Computed values

- amorphous InGaZnO4 of low density (4.75 g/cm³), O atom (bonded to 3 In; 3.65 Å from the defect) at an O vacancy (charge +2; the missing O was bonded to 3 In; nearest metals In at 2.4 Å, In at 2.6 Å, In at 2.9 Å, Zn at 3.1 Å and In at 4.0 Å): HSE06 on r²SCAN geometries (remark: such values missed their lab check; a learned potential made the glass; the sign means little, as η is near 1) oxygen-17 quadrupolar coupling C_Q 4.35 MHz
- amorphous ternary oxide containing indium and gallium in a mole ratio of 1 to 1, O atom (neighbours In at 2.17 Å (which has 5 O), In at 2.18 Å (4 O), In at 2.25 Å (6 O), In at 2.51 Å (6 O); 2.57 Å from the defect) at an O vacancy holding one H (charge +1; as H on metal; the missing O was bonded to 3 In; nearest metals In at 2.0 Å, In at 2.1 Å, In at 2.5 Å, Ga at 3.2 Å and In at 3.5 Å): DFT (r2SCAN) (remark: not checked against measurements; a learned potential made the glass; without the cell's charged background, about 0.2 eV higher per unit of positive charge; with the core hole its sign may differ) initial-state O 1s core-level shift (CLS) from the mean O binding energy in the defect-free film 0.52 eV, O 1s binding energy shift without final-state effects, relative to the same atom in the absence of the defect 0.59 eV
- bare Cu(111), surface Cu atom (bonded to 9 Cu, and to Zn of the adsorbate; level with the adsorbate-free surface's top heavy atom; one of 3 alike) beside reacted ZnMe2 (split into CH3Zn (on Cu) and CH3 (on Cu)), coverage 1.14 per nm²: RPBE ΔSCF on r²SCAN+rVV10 geometries (remark: its lab check passed, but had no case like this; other products may be lower) Cu 2p3/2 core-electron binding energy (CEBE) from E_F on a scale anchored to one measured line 932.75 eV, Cu 2p3/2 chemical shift referenced to the substrate's own Cu 2p3/2 line -0.06 eV
- Be-substituted rocksalt MgO (2 Be_Mg per 16-f.u. cell), one quasi-random cell, (111) film at -2% biaxial strain, space group P1, pseudocubic axes a ≤ b ≤ c: DFT-PBEsol (remark: not checked against measurements; includes local shifts around the defects) average a-axis polar displacement of magnesium atoms 0.024 Å, average b-axis polar displacement of magnesium atoms 0.024 Å, mean Mg polar displacement along the c axis 0.008 Å, formal-charge ionic polarization 17.1 μC/cm²
- alpha-quartz SiO2 in P3221, trigonal, Os substitutional on Si (OsSi), charge +1, spin 1/2, about C2 symmetry, nucleus: Si with 4 O at 1.59 to 1.67 Å, 3.15 Å from the atom with the most spin, mean of 2 alike: PBEsol on HSE06 geometries N↑ − N↓ in the atom's Voronoi cell 0.007 electrons
- a-In–Ga–Zn–O with cation ratio In:Ga:Zn = 1:2:1, O atom (bonded to 1 In, 2 Ga and 1 Zn; to 1 In and 2 Ga without the defect; 3.65 Å from the defect) at interstitial H (charge -1; as a hydroxyl; nearest metals Zn at 2.3 Å, Ga at 2.4 Å, Zn at 2.9 Å, In at 2.9 Å and Ga at 3.0 Å): DFT (r2SCAN) (remark: such values missed their lab check; a learned potential made the glass; metals trap two of the electrons, and in HSE06 such forms are almost never as stable as charge +1; includes a lasting rearrangement of the glass) oxygen-17 quadrupolar coupling C_Q -2.71 MHz, EFG tensor asymmetry 0.68
- α-Al2O3 in R-3c, Ce on Al's site, with the pure elements as reservoirs: hybrid DFT (HSE06) (remark: a hybrid suits this metal reservoir poorly; not checked against measurements) defect formation energy at mid-gap 2.21 eV, most stable charge state with the Fermi level at midgap 0.00 e, formation energy in the +2 charge state with the Fermi level at the valence band maximum -1.74 eV, formation energy in the +1 charge state with the Fermi level at the valence band maximum -1.64 eV, formation energy in the 0 charge state with the Fermi level at the valence band maximum 2.21 eV
- (benzene)(1,3-cyclohexadiene)ruthenium adsorbed on diamond(100)-(2×1), with one H on each dimer atom, coverage 0.99 per nm², intact: r²SCAN+rVV10 (remark: not checked against measurements) E_slab+ads − E_slab − E_ads,free -0.57 eV
- Si(001) surface with a 2×1 surface unit cell and Cl termination, reaction SiH3(g) + Cl* → SiH3Cl(g) (abstraction by a radical) at a surface Si atom, 2.36 nm² cell: transition-state theory on HSE06-D3(BJ)//r²SCAN+rVV10 with a ωB97M-V cluster correction (remark: r2SCAN+rVV10 missed its lab check on barriers; a barrierless path may exist) log10 of the reaction rate per free site in s⁻¹ from the gas at 1 Torr and 400 °C 2.3, log10 of the reaction rate per free site in s⁻¹ from the gas at 1 Torr and 600 °C 2.7, log10 of the reaction rate per free site in s⁻¹ from the gas at 1 Torr and 800 °C 3.0, log10 of the reaction rate per free site in s⁻¹ from the gas at 1 Torr and 1000 °C 3.2
- gas-phase dissociation Nb(NtBu)H2⁺ (rearranged) → Nb(NtBu)H + H⁺: ωB97M-V//ωB97X-D3(BJ) (remark: not checked against measurements; a ground state's spin is unsure) fragmentation energy at 0 K 9.60 eV
- tetragonal (P42/nmc) Hf0.5Zr0.5O2:Er with Er at a cation-site fraction of 6.25% and compensating V_O at an O-site fraction of 1.56%, clamped to the polar phase's (111) plane at -2% biaxial strain, in its own lowest orientation, one quasi-random Hf15Zr15Er2O63 cell: r²SCAN+rVV10 (remark: the tetragonal cell is distorted, and is tetragonal only on average) V/N_cation 33.44 Å³, average in-plane normal stress, (σ_1 + σ_2)/2, tension positive -2.0 GPa
- amorphous ternary oxide containing gallium and zinc in a mole ratio of 2 to 1, O atom (bonded to 2 Ga and 1 Zn; 2.67 Å from the defect) at interstitial H (charge -1; as a hydroxyl; nearest metals Ga at 2.5 Å, Ga at 2.5 Å, Zn at 2.6 Å, Zn at 2.7 Å and Ga at 3.1 Å): LAK on r²SCAN geometries (remark: such values missed their lab check; a learned potential made the glass; metals trap two of the electrons, and in HSE06 such forms are almost never as stable as charge +1; includes a lasting rearrangement of the glass) oxygen-17 quadrupolar coupling C_Q 4.92 MHz
- amorphous indium gallium zinc oxide (In:Ga:Zn = 3:1:2 in atomic ratio) with interstitial oxygen, at a site where it rests at charge 0 as a peroxide ion, with O bonded to Ga at 1.86 Å, In at 2.27 Å, and O bonded to Zn at 2.02 Å, In at 2.32 Å, Fermi level at the conduction band minimum, against ½O2: hybrid DFT (HSE06) (remark: a learned potential made the glass; not checked against measurements, and a related check on crystals missed; a single hole may be bound too weakly; one site in one model) defect formation energy E^f[X^q] for q = -1 0.70 eV
- gas-phase dissociative ionization e⁻ + InH(OiPr) → In(OiPr) + H⁺ + 2 e⁻: CCSD(T)//ωB97X-D3(BJ) (remark: not checked against measurements) thermodynamic energy threshold E_thr at 0 K 14.42 eV
- orthorhombic antipolar Hf0.5Zr0.5O2 (space group No. 61, Pbca) containing gadolinium on 6.25% of its cation sites and charge-balancing oxygen vacancies on 1.56% of its O sites, clamped to the polar phase's (001) plane at +3% biaxial strain, in its own lowest orientation, one quasi-random Hf15Zr15Gd2O63 cell: r²SCAN+rVV10 average Bader charge of Gd 2.20 e, average Bader charge of Hf 2.73 e, average Bader charge of Zr 2.68 e, average Bader charge of O -1.36 e
- SiHI2(ads) → SiI2(ads) + H(ads) on Si-terminated RhSi(011) (MnP type, axes b < a < c): harmonic transition-state theory on RPBE//rev-vdW-DF2 lg(k_fwd/s⁻¹) at 200 °C 10.2, lg(k_fwd/s⁻¹) at 300 °C 10.7, lg(k_fwd/s⁻¹) at 400 °C 11.2, log10(k_rev/s⁻¹) at 300 °C, per site at unit coverages 9.1